Computed values

hybrid DFT (HSE06) gives Zr2CAs in No. 194 a volume of 16.3 Å³ per atom.
DFT (r2SCAN) gives LaFe2C2 in No. 139 (+4.5% biaxial strain in the (001) plane, other dimensions held) a lowest optical phonon at the zone centre (negative if imaginary) of 77.85 cm⁻¹.
PET-OMat-S+D3(BJ) (machine-learned potential) gives BaPtO3 in Cmcm a volume of 13.9 Å³ per atom.
HISS+SOC predicts that RbMgAuTe2 in No. 67 has a theoretical band gap of 2.83 eV.